DFT results

| crystal | space group | system | method | result |
|---|---|---|---|---|
| RhTeBr | No. 59 | (001) face | r2SCAN+rVV10 | specific surface energy 0.2 J m-2 |
| MnSrLi3N3 | No. 148 | - | DFT (r2SCAN) | mass per unit volume 3.67 g/cm3; decomposition energy ΔEd (compound minus competing phases) -18 meV per atom; cohesive energy of the solid 3.78 eV/atom |
| Mg7CaSi8As16 | No. 1 | - | DFT (r2SCAN) | magnetic moment 0.0 Bohr magnetons per atom |
| ZrHf2O6 | No. 14 | (001) face, against: InP | band alignment (HSE06, as a correction to r2SCAN) | ΔEc relative to InP (HSE06) 1.31 eV; valence-band discontinuity ΔEv seen by holes from InP (HSE06 hybrid functional) 2.73 eV; barrier height min(Φe, Φh) from InP at the HSE06 level 1.31 eV |
| BeGeTeO6 | No. 102 | - | r2SCAN+rVV10, averaged at 300 K | avg. mh* 1.33 m_e |
| PtCu | P-6m2 | (20-21) surface | DFT (r2SCAN) | specific surface energy 1.8 J m-2 |
| Lu6Zr13N20 | I4/m | - | DFT (r2SCAN) | shear modulus 160 GPa; modulus of elasticity 389 GPa |
| PtTi3C2 | No. 194 | - | DFT-PBEsol | ΔEf -0.9 eV/atom |